SevenNet-0 (machine-learned potential) predicts that CuRhIrSc<sub>3</sub> (C2/m, No. 12) has an aggregate shear-wave velocity V<sub>S</sub> of 1.528 km/s and a Θ<sub>D</sub> (elastic) of 200.4 K. PET-MAD-S 1.6 (machine-learned potential) gives Ag<sub>12</sub>PtGa<sub>3</sub> (Im-3m, No. 229) an aggregate shear-wave velocity V<sub>S</sub> of 1.442 km/s and a Θ<sub>D</sub> (elastic) of 188.6 K.